Simulation summary

1. BCMn (space group P6̄m2, no. 187): PBE ρ_calc 5.252 g cm⁻³, average nearest-neighbor distance 1.882 Å, lattice constant a 2.776 Å, length of lattice vector c 3.685 Å, mean distance between the manganese site and the 12 closest atoms 2.442 Å
2. MgO₂ (space group R3̄m, no. 166): PBEsol ρ_calc 3.120 g cm⁻³, average nearest-neighbor distance 1.677 Å, lattice constant a 3.163 Å, length of lattice vector c 10.37 Å, first-shell ⟨d⟩ at the O site 1.477 Å; vs expt.: MgO2 (Pa-3): density = 3.3 g/cm³